Computed values

| crystal | symmetry | method | remark | top zone-centre optical mode [cm-1] |
|---|---|---|---|---|
| Mg4Ir3 | R-3m | DFT-PBEsol | without LO-TO splitting | 343 |
| BiSbTe | P4/nmm | PET-OMat-S (machine-learned potential) | without LO-TO splitting | 96 |
| Al4Ni2CoPt | Amm2 | PET-OMat-S (machine-learned potential) | without LO-TO splitting | 377 |
| Co3Fe3Cu2 | Cmmm | DFT-PBEsol | without LO-TO splitting | 297 |